## trigonal Co3SiGe2 (space group P-3m1)
r2SCAN results
cell volume per atom: 11.6 Å³ per atom

## tetragonal Pt9Hf2Sc (space group P4/mmm), neutral oxygen at an interstitial site, supercell size: 24 atoms, reference: pure elements
SevenNet-l3i5 (machine-learned potential) results
formation energy: 0.14 eV